[G₀W₀@r²SCAN (with r²SCAN's spin-orbit coupling added)] KNaMoO₄ (#63): computed direct QP gap (G₀W₀+SOC) = 7.76 eV, computed Eg,dir − Eg (G0W0+SOC) = 0.00 eV
[G₀W₀@r²SCAN (with r²SCAN's spin-orbit coupling added)] TlBi₂Cl₇ (#2): computed direct QP gap (G₀W₀+SOC) = 4.40 eV, computed Eg,dir − Eg (G0W0+SOC) = 0.10 eV
[G₀W₀@r²SCAN (with r²SCAN's spin-orbit coupling added)] TlMoO2(PO4) (Fddd): computed direct QP gap (G₀W₀+SOC) = 5.07 eV, computed Eg,dir − Eg (G0W0+SOC) = 0.02 eV
[G₀W₀@r²SCAN (with r²SCAN's spin-orbit coupling added)] Bi₂Si₃O₆(BO₃)₂ (#199): computed direct QP gap (G₀W₀+SOC) = 6.07 eV, computed Eg,dir − Eg (G0W0+SOC) = 0.04 eV
[G₀W₀@r²SCAN (with r²SCAN's spin-orbit coupling added)] WB₂P₄ (#186): computed direct QP gap (G₀W₀+SOC) = 1.11 eV, computed Eg,dir − Eg (G0W0+SOC) = 0.29 eV
[G₀W₀@r²SCAN (with r²SCAN's spin-orbit coupling added)] CdZn4Cl10 (C2/m): computed direct QP gap (G₀W₀+SOC) = 6.09 eV, computed Eg,dir − Eg (G0W0+SOC) = 0.00 eV
[G₀W₀@r²SCAN (with r²SCAN's spin-orbit coupling added)] Bi₂Si₃O₉ (#176): computed direct QP gap (G₀W₀+SOC) = 5.83 eV, computed Eg,dir − Eg (G0W0+SOC) = 0.00 eV
[G₀W₀@r²SCAN (with r²SCAN's spin-orbit coupling added)] PbAs2O6 (P63/mcm): computed direct QP gap (G₀W₀+SOC) = 5.01 eV, computed Eg,dir − Eg (G0W0+SOC) = 0.37 eV
[G₀W₀@r²SCAN (with r²SCAN's spin-orbit coupling added)] cesium lithium molybdate (CsLiMoO₄) (#82): computed direct QP gap (G₀W₀+SOC) = 7.39 eV, computed Eg,dir − Eg (G0W0+SOC) = 0.00 eV
[G₀W₀@r²SCAN (with r²SCAN's spin-orbit coupling added)] potassium molybdate (K₂MoO₄) (#12): computed direct QP gap (G₀W₀+SOC) = 7.62 eV, computed Eg,dir − Eg (G0W0+SOC) = 0.21 eV
[G₀W₀@r²SCAN (with r²SCAN's spin-orbit coupling added)] sodium molybdate (Na₂MoO₄) (#63): computed direct QP gap (G₀W₀+SOC) = 7.62 eV, computed Eg,dir − Eg (G0W0+SOC) = 0.11 eV